Computed values

Within SCAN, Na3AlF6 in No. 225 (remark: doubtful) is found to have a hole mass (harmonic mean over directions) of 3.280 m_e.

Within GGA-PBEsol, CdZn4S3Se2 in No. 160 is found to have a hole mass (harmonic mean over directions) of 0.325 m_e.

Y2Sc4InN7 in Cm was studied in mBJ, where its hole mass (harmonic mean over directions) equals 0.716 m_e.

high-temperature clinoenstatite (MgSiO3) (under uniaxial strain of -2% in the [010] direction) was studied in GGA-PBEsol, where its hole mass (harmonic mean over directions) equals 3.247 m_e, its energy relative to the unstrained cell equals 1.794 meV/atom and its uniaxial stress, positive in tension equals -2.449 GPa.